Au5Ag3In6Sn2 intermetallic (Pmm2), neutral In vacancy (V_{In}) (site 2 of 4), 32-atom simulation cell; r²SCAN; near-Fermi-level density of states (DOS, window half-width ≈ 0.4 eV): 0.327 states/eV per atom
Ti3RhPt2 intermetallic (P4/mmm); r2SCAN+SOC; near-Fermi-level density of states (DOS, window half-width ≈ 0.4 eV): 1.011 states/eV per atom